Calculated properties

Formula & System & Theory & Remark & Result \\
\hline
polar Pca2₁ phase of Hf$_{0.5}$Zr$_{0.5}$O$_2$ with 12.5 cat.% Fe and compensating vacancies on 3.12% of O sites & stress-free, one quasi-random Hf14Zr14Fe4O62 cell, uniform polarization reversal through the tetragonal structure & DFT (PBEsol) & not checked against measurements & ferroelectric switching barrier 68.8 meV per formula unit; energy of the polarization-reversed state with respect to the starting state, for a fixed dopant arrangement 59.7 meV per formula unit; half of the polarisation reversal 2P_s along the c-axis 43.0 μC cm⁻² \\
w-AlN & oxygen–silicon defect pair (O$_{N}$–Si$_{Al}$), in its lowest form at each charge & hybrid DFT (HSE06) & not checked against measurements & lowest principal value of the elastic dipole tensor for q = -1, E$_F$ = E$_{VBM}$ (positive = expansive) 0.3 eV; middle eigenvalue of the elastic dipole tensor, charge state -1, E$_F$ at the valence band maximum (positive for lattice expansion) 2.8 eV; elastic dipole tensor, max. principal value (q = -1, E$_F$ at VBM, > 0 for expansion) 10.3 eV \\
InGaZnO$_4$ in a low-density amorphous state at 5.24 g/cm³ & O atom (bonded to 1 Ga and 2 Zn; 2.84 Å from the defect) at an O vacancy holding one H (charge -1; as H on metal; the missing O was bonded to 2 Ga and 1 Zn; nearest metals Ga at 2.0 Å, Ga at 2.2 Å, In at 2.6 Å, Zn at 2.6 Å and Ga at 3.3 Å) & DFT (r2SCAN) & not checked against measurements; a learned potential made the glass; it may ionize in a larger cell; metals trap two of the electrons, and in HSE06 such forms are almost never as stable as charge +1; without the cell's charged background, about 0.2 eV higher per unit of positive charge; with the core hole its sign may differ & initial-state chemical shift of the O 1s binding energy from its mean in the defect-free film -0.17 eV; initial-state ΔBE(O 1s) vs. the same atom without the defect -0.08 eV \\
bare Ir(111) & C atom (bonded to H, 2 C and Pt) of intact adsorbed Pt(MeCp)Me3, coverage 0.98 per nm² & RPBE ΔSCF on r2SCAN+rVV10 geometries & not checked against measurements & core-level C 1s binding-energy shift (relative to C bonded to H, 2 C and Pt in gaseous Pt(MeCp)Me3, 1.43, 1.43 and 2.33 Å from its heavy neighbours, after adding the adsorbate-free surface's work function) -0.55 eV \\
clean Mo(110) & reaction N2H4 → NH2* + NH2* (dissociative adsorption), 1.12 nm² cell & r2SCAN+rVV10 & - & transition-state interatomic distance of the N–N bond broken in the reaction 1.81 Å; lower bound on the magnitude of the imaginary frequency at the transition state 606 cm-1 \\
second transition state for hydrolysis of the Si–N bond in the SiBN cluster model Si(NH$_2$)$_3$-NHBH$_2$ in water & 3 further explicit waters, in pure water, associative path; at this point: Si-O forms and H transfer & ωB97M-V/SMD//B3LYP-D4 & - & Wiberg index of the scissile Si–N bond to the leaving group 0.64; intrinsic atomic orbital partial charge on the central silicon atom 1.75 e; IAO charge on the leaving N -0.91 e; Wiberg bond index of the forming Si–O bond 0.13 \\
gas-phase dissociative attachment (e + Ni(CO)$_3$(PF$_3$) → CO + Ni(CO)$_2$(PF$_3$)⁻) & - & PBE0-D3(BJ)//ωB97X-D3(BJ) & not checked against measurements & 0 K thermochemical threshold energy -0.13 eV \\
amorphous HfO$_2$ with an initial OH coverage of 6.7 nm⁻², after substitution of 6.7 OH/nm² by Br & 1.20 nm² cell & r2SCAN+rVV10 & a rebuilt layer, which a real surface needn't reach; one patch of a glass that a learned potential made & ⟨q$_{Bader}$⟩, added Br, CN_Hf = 2 -0.64 e; mean Br-Hf bond length for added Br bonded to 2 Hf 2.781 Å \\